Calculated properties

| Formula | System | Method | Remark | Result |
|---|---|---|---|---|
| a-In–Ga–Zn–O with cation ratio In:Ga:Zn = 1:3:6 | Zn atom (bonded to 4 O; 2.29 Å from the defect) at an O vacancy with one H 4.2 Å away (charge -1; as H on metal; the missing O was bonded to 1 Ga and 3 Zn; the metals nearest to the vacant site are Zn at 1.4 Å, Zn at 1.4 Å, Zn at 1.6 Å, Zn at 3.4 Å and Zn at 3.4 Å) | LAK on r²SCAN geometries | such values missed their lab check; a learned potential made the glass; metals trap two of the electrons, and in HSE06 such forms are almost never as stable as charge +1 | ⁶⁷Zn quadrupole coupling C_Q (eQV_zz/h) 19.0 MHz |
| amorphous Ga-Zn-O with Ga:Zn = 1:5 | Zn atom (bonded to 4 O; 3.99 Å from the defect) at an O vacancy holding one H (charge -1; as H on metal; the missing O was bonded to 1 Ga and 3 Zn; nearest metals Zn at 1.6 Å, Zn at 2.2 Å, Zn at 2.2 Å, Ga at 2.3 Å and Zn at 3.3 Å) | LAK on r²SCAN geometries | such values missed their lab check; a learned potential made the glass; it may ionize in a larger cell; metals trap two of the electrons, and in HSE06 such forms are almost never as stable as charge +1 | ⁶⁷Zn quadrupole coupling C_Q (eQV_zz/h) -22.4 MHz |
| amorphous In-Zn-O with In:Zn = 1:3 | Zn atom (neighbours O at 1.81, 1.90 and 1.92 Å; nearest metal Zn at 2.76 Å; 2.36 Å from the defect) at an O vacancy (charge +2; the missing O was bonded to 1 In and 3 Zn; nearest metals Zn at 2.4 Å, In at 2.4 Å, Zn at 2.5 Å, Zn at 2.7 Å and Zn at 2.9 Å) | r²SCAN | such values missed their lab check; a learned potential made the glass | ⁶⁷Zn quadrupole coupling C_Q (eQV_zz/h) 57.8 MHz; η (EFG) 0.46 |
| a-In–Ga–Zn–O with cation ratio In:Ga:Zn = 1:4:1 | Zn atom (bonded to 5 O at 1.94 to 2.48 Å), defect-free, quenched sample 4 | r²SCAN | such values missed their lab check; a learned potential made the glass | ⁶⁷Zn quadrupole coupling C_Q (eQV_zz/h) 21.5 MHz; η (EFG) 0.47 |
| amorphous Ga-Zn-O with Ga:Zn = 1:2 | Zn atom (bonded to 4 O; 3.63 Å from the defect) at an O vacancy holding two H (charge 0; as two H on metals; the missing O was bonded to 1 Ga and 3 Zn; nearest metals Ga at 1.7 Å, Zn at 2.2 Å, Zn at 2.4 Å, Zn at 2.5 Å and Zn at 3.3 Å) | HSE06 on r²SCAN geometries | such values missed their lab check; a learned potential made the glass; includes a lasting rearrangement of the glass | ⁶⁷Zn quadrupole coupling C_Q (eQV_zz/h) -11.7 MHz |
| a-In–Ga–Zn–O with cation ratio In:Ga:Zn = 2:1:3 | Zn atom (bonded to 4 O; 3.64 Å from the defect) at an O vacancy (charge 0; the missing O was bonded to 2 In and 2 Zn; nearest metals In at 1.3 Å, Zn at 2.1 Å, In at 2.4 Å, Zn at 3.1 Å and Zn at 3.1 Å) | LAK on r²SCAN geometries | such values missed their lab check; a learned potential made the glass; the sign means little, as η is near 1 | ⁶⁷Zn quadrupole coupling C_Q (eQV_zz/h) -15.1 MHz |
| amorphous Ga-Zn-O with Ga:Zn = 1:1 | Zn atom (bonded to 4 O; 3.50 Å from the defect) at an O vacancy holding one H (charge -1; as H on metal; the missing O was bonded to 2 Ga and 1 Zn; nearest metals Ga at 1.2 Å, Ga at 1.8 Å, Zn at 2.1 Å, Ga at 3.4 Å and Ga at 3.7 Å) | LAK on r²SCAN geometries | such values missed their lab check; a learned potential made the glass; metals trap two of the electrons | ⁶⁷Zn quadrupole coupling C_Q (eQV_zz/h) 19.0 MHz |
| amorphous In-Zn-O with In:Zn = 1:2 | Zn atom (bonded to 4 O; 2.88 Å from the defect) at an O vacancy holding two H (charge 0; as two H on metals; the missing O was bonded to 1 In and 3 Zn; nearest metals Zn at 1.9 Å, Zn at 2.0 Å, In at 2.1 Å, Zn at 2.7 Å and Zn at 2.9 Å) | HSE06 on r²SCAN geometries | such values missed their lab check; a learned potential made the glass | ⁶⁷Zn quadrupole coupling C_Q (eQV_zz/h) 45.5 MHz |
| amorphous In-Zn-O with In:Zn = 1:5 | Zn atom (bonded to 4 O; 3.84 Å from the defect) at interstitial H (charge -1; as a hydroxyl; nearest metals Zn at 2.4 Å, Zn at 2.6 Å, Zn at 2.7 Å, Zn at 2.9 Å and Zn at 3.0 Å) | r²SCAN | such values missed their lab check; a learned potential made the glass; it may ionize in a larger cell; metals trap two of the electrons, and in HSE06 such forms are almost never as stable as charge +1 | ⁶⁷Zn quadrupole coupling C_Q (eQV_zz/h) -21.1 MHz; η (EFG) 0.87 |
| amorphous Ga-Zn-O with Ga:Zn = 2:1 | Zn atom (bonded to 4 O at 1.90 to 2.06 Å), defect-free, quenched sample 3 | HSE06 on r²SCAN geometries | such values missed their lab check; a learned potential made the glass; the sign means little, as η is near 1 | ⁶⁷Zn quadrupole coupling C_Q (eQV_zz/h) -19.8 MHz |
| low-density amorphous structure of InGaZnO4 at 5.53 grams per cubic centimetre | Zn atom (bonded to 4 O; 3.49 Å from the defect) at interstitial H (charge +1; as a hydroxyl; nearest metals Zn at 2.4 Å, Ga at 2.7 Å, Zn at 2.8 Å, Ga at 2.8 Å and Zn at 2.9 Å) | HSE06 on r²SCAN geometries | such values missed their lab check; a learned potential made the glass | ⁶⁷Zn quadrupole coupling C_Q (eQV_zz/h) 18.3 MHz |
| a-In–Ga–Zn–O with cation ratio In:Ga:Zn = 5:1:6 | Zn atom (neighbours O at 1.90, 1.97, 1.99 and 2.09 Å; nearest metal Ga at 2.93 Å; 3.14 Å from the defect) at interstitial H (charge +1; as a hydroxyl; nearest metals Zn at 2.4 Å, Ga at 2.6 Å, Zn at 2.6 Å, Zn at 2.7 Å and In at 2.8 Å) | r²SCAN | such values missed their lab check; a learned potential made the glass | ⁶⁷Zn quadrupole coupling C_Q (eQV_zz/h) 34.2 MHz; η (EFG) 0.61 |
| amorphous Ga-Zn-O with Ga:Zn = 5:1 | Zn atom (bonded to 4 O; 3.54 Å from the defect) at an O vacancy with one H 2.1 Å away (charge -1; as H on metal; the missing O was bonded to 3 Ga; the metals nearest to the vacant site are Ga at 1.5 Å, Ga at 1.7 Å, Ga at 2.5 Å, Ga at 3.5 Å and Zn at 3.5 Å) | HSE06 on r²SCAN geometries | such values missed their lab check; a learned potential made the glass; metals trap two of the electrons; the sign means little, as η is near 1 | ⁶⁷Zn quadrupole coupling C_Q (eQV_zz/h) -21.2 MHz |
| a-In–Ga–Zn–O with cation ratio In:Ga:Zn = 1:1:4 | Zn atom (bonded to 4 O; 3.48 Å from the defect) at interstitial H (charge -1; as H on metal; nearest metals Zn at 1.8 Å, Ga at 1.8 Å, Zn at 2.2 Å, Zn at 2.5 Å and Zn at 2.7 Å) | HSE06 on r²SCAN geometries | such values missed their lab check; a learned potential made the glass; usually not the lowest form at this charge; the sign means little, as η is near 1 | ⁶⁷Zn quadrupole coupling C_Q (eQV_zz/h) -13.3 MHz |
| a-In–Ga–Zn–O with cation ratio In:Ga:Zn = 5:1:3 | Zn atom (bonded to 4 O; 2.63 Å from the defect) at an O vacancy (charge +2; the missing O was bonded to 2 In and 2 Zn; nearest metals Zn at 2.4 Å, In at 2.6 Å, Zn at 2.6 Å, In at 2.7 Å and In at 3.3 Å) | LAK on r²SCAN geometries | such values missed their lab check; a learned potential made the glass; includes a lasting rearrangement of the glass | ⁶⁷Zn quadrupole coupling C_Q (eQV_zz/h) 26.3 MHz |
| a-In–Ga–Zn–O with cation ratio In:Ga:Zn = 1:1:2 | Zn atom (bonded to 4 O at 1.89 to 2.14 Å), defect-free, quenched sample 8 | r²SCAN | such values missed their lab check; a learned potential made the glass | ⁶⁷Zn quadrupole coupling C_Q (eQV_zz/h) 27.3 MHz; η (EFG) 0.44 |
| a-In–Ga–Zn–O with cation ratio In:Ga:Zn = 1:2:1 | Zn atom (bonded to 4 O at 1.93 to 1.98 Å) (the higher in coupling of 2 such), defect-free, quenched sample 7 | HSE06 on r²SCAN geometries | such values missed their lab check; a learned potential made the glass | ⁶⁷Zn quadrupole coupling C_Q (eQV_zz/h) 10.5 MHz |
| amorphous In-Zn oxide (In:Zn = 5:1) | Zn atom (bonded to 4 O; 3.24 Å from the defect) at interstitial H (charge -1; as a hydroxyl; nearest metals In at 2.4 Å, In at 2.7 Å, In at 2.8 Å, In at 2.8 Å and Zn at 3.2 Å) | r²SCAN | such values missed their lab check; a learned potential made the glass; it may ionize in a larger cell; metals trap two of the electrons, and in HSE06 such forms are almost never as stable as charge +1; includes a lasting rearrangement of the glass | ⁶⁷Zn quadrupole coupling C_Q (eQV_zz/h) -23.0 MHz; η (EFG) 0.70 |
| amorphous In-Zn-O with In:Zn = 2:1 | Zn atom (bonded to 4 O at 1.87 to 2.11 Å), defect-free, quenched sample 6 | r²SCAN | such values missed their lab check; a learned potential made the glass; the sign means little, as η is near 1 | ⁶⁷Zn quadrupole coupling C_Q (eQV_zz/h) -25.7 MHz; η (EFG) 0.91 |